monoclinic BaYBS4 (#12); SevenNet-0 (machine-learned potential); formation energy: -1.6 eV per atom
rhombohedral RbPt2Se3 (#166); PBEsol; volume: 27 Å³ per atom
Al6As5Sb (C222), at 3 GPa; r²SCAN; longest distance from As to its first shell of neighbours: 2.449 Å; change in volume: -3.764 %
ScInCO (R-3m); r²SCAN; computed smallest direct gap: 0.149 eV
trigonal Mg2CdZn3O6 (#156); MACE-MPA-0 (machine-learned potential); formation energy: -1.8 eV per atom
Ru2GaAl (P4/mmm); PBEsol; bulk modulus: 226 GPa
Rh3Si (P4/mmm); PBEsol; elastic constant C12: 150.3 GPa; elastic constant C13: 203.5 GPa; elastic constant C33: 367.9 GPa; elastic constant C44: 128.0 GPa; largest spin moment on one atom: 0.506 μB; Drude plasma energy (mean over directions): 5.404 eV
tetragonal PdPt7Si4 (#121); HSE06; formation energy: -0.9 eV per atom